DFT results

| crystal | space group | method | computed E$_{g}$ (direct) [eV] |
|---|---|---|---|
| PdNa$_{2}$Se$_{2}$ | Cmcm, No. 63 | r2SCAN | 1.09 |